Calculated properties

| formula | symmetry | case | method | result |
|---|---|---|---|---|
| CoAuGe₂ | Pmn2₁ | uniaxially strained by -4.5% along [100], zero transverse strain | PBEsol | density of states within about 0.2 eV of the Fermi level 0.390 states/eV per atom |
| TiVFe2 | P4/mmm | +3.6% uniaxial strain along [001] | LDA | density of states within about 0.2 eV of the Fermi level 1.106 states/eV per atom; mean Fermi velocity 2.169 10⁵ m/s; spin polarisation near the Fermi level 26.00 %; largest spin moment on one atom 0.307 μB |
| NiPd | Pm3̄m | P = 1.5 GPa | r2SCAN | density of states within about 0.2 eV of the Fermi level 0.929 states/eV per atom; mean Fermi velocity 4.309 10⁵ m/s; spin polarisation near the Fermi level -76.12 %; largest spin moment on one atom 0.912 μB |
| MoReSe₄ | - | isolated sheet, cell parameters taken from MoReS₄ | PBEsol | density of states within about 0.2 eV of the Fermi level 0.372 states/eV per atom |
| HfTiMo2 | P2/m | at 6 GPa | PBEsol | density of states within about 0.2 eV of the Fermi level 1.056 states/eV per atom |
| CsCl-type TiRu | - | +1.6% biaxial strain in (110), no Poisson relaxation | PBE | density of states within about 0.2 eV of the Fermi level 0.278 states/eV per atom; mean Fermi velocity 6.063 10⁵ m/s; energy relative to the unstrained cell 10.88 meV/atom; mean in-plane stress, positive in tension 7.243 GPa |
| Cd₂LiGe | F4̄3m | P = 4.5 GPa | PBEsol | density of states within about 0.2 eV of the Fermi level 0.383 states/eV per atom; mean Fermi velocity 9.391 10⁵ m/s |
| RuNi | C2/m | - | PBE | density of states within about 0.2 eV of the Fermi level 1.183 states/eV per atom; mean Fermi velocity 3.267 10⁵ m/s |